Computed values

GeSi3O7 (#145) was studied in DFT-HSE06, where its computed smallest direct gap equals 2.64 eV, its computed energy gap including spin-orbit interaction equals 2.63 eV, its crystallographic density D_x equals 3.02 g/cc and its energy relative to competing phases equals 67 meV per atom.

B2AsP (#115) was studied in DFT-HSE06, where its computed smallest direct gap equals 2.00 eV and its computed energy gap including spin-orbit interaction equals 1.75 eV.